GaSb (gallium(III) antimonide) (space group F-43m), (111) ISF, in-plane biaxial strain of −2% (negative = compressive) | PBEsol on r2SCAN geometries (remark: not checked against measurements) | fault energy: 35.1 mJ/m²
AlSb (aluminium antimonide) (space group F-43m), (110) APB, after in-plane rigid-body translation from the ideal structure, free electron concentration 2×10²⁰ cm⁻³ | PBEsol on r2SCAN geometries (remark: not checked against measurements) | fault energy: 388 mJ/m²
InN (indium(III) nitride) (space group P63mc), inversion boundary (IDB* model) with (10-10) boundary plane, biaxially stretched by 2% in the plane | HSE06 on r2SCAN geometries (remark: not checked against measurements) | fault energy: 136 mJ/m²
Si (elemental silicon) (space group Fd-3m), coherent twin boundary with (111) as the twin plane, in-plane biaxial strain of −2% (negative = compressive) | HSE06 on r2SCAN geometries (remark: not checked against measurements) | fault energy: 6.7 mJ/m²